Simulation summary

Within DFT-r2SCAN, tin impurity atoms dissolved in zirconium boride (ZrB$_2$) [P6/mmm] (rich limits set by the pure elements or spontaneous vacancies, ignoring other compounds) (remark: this method missed its lab check; may not be converged with the cell's size; this route is in doubt) is found to have an equilibrium activation energy for diffusion by the Zr vacancy mechanism, relative to its most stable site (Zr-rich limit) of 11.17 eV and an equilibrium E$_a$ for Zr-vacancy-assisted diffusion from the ground-state site, B-rich of 6.58 eV.

Bismuth impurity atoms dissolved in zirconium nitride (ZrN) [Fm$\bar{3}$m] (rich limits set by the pure elements or spontaneous vacancies, ignoring other compounds) was studied in PBEsol on r2SCAN geometries (remark: the same calculation in r2SCAN missed its lab check), where its equilibrium activation energy for diffusion by the Zr vacancy mechanism, relative to its most stable site (Zr-rich limit) equals 7.05 eV, its equilibrium E$_a$ for N-vacancy-assisted diffusion from the ground-state site, Zr-rich equals 3.90 eV, its equilibrium E$_a$ for Zr-vacancy-assisted diffusion from the ground-state site, N-rich equals 4.08 eV and its equilibrium activation energy for diffusion by the N vacancy mechanism, relative to its most stable site (N-rich limit) equals 12.82 eV.

Nickel impurity atoms dissolved in zirconium carbide (ZrC) [Fm$\bar{3}$m] (rich limits set by the pure elements or spontaneous vacancies, ignoring other compounds) was studied in optB86b-vdW on r2SCAN geometries (remark: the same calculation in r2SCAN missed its lab check; this route is in doubt), where its equilibrium activation energy for diffusion by the Zr vacancy mechanism, relative to its most stable site (Zr-rich limit) equals 12.97 eV and its equilibrium E$_a$ for Zr-vacancy-assisted diffusion from the ground-state site, C-rich equals 9.41 eV.